Calculated properties

1. Au2BiZn (P2_1/m, no. 11): r2SCAN meta-GGA electric field gradient Vzz at Zn 2.98 ×10²¹ V/m², asymmetry parameter η of the Zn EFG tensor 0.93, size of the Zn NMR quadrupolar coupling CQ 8.78 MHz, highest Zn NQR frequency 2.35 MHz, electric field gradient Vzz at Bi 17.8 ×10²¹ V/m², asymmetry parameter η of the Bi EFG tensor 0.26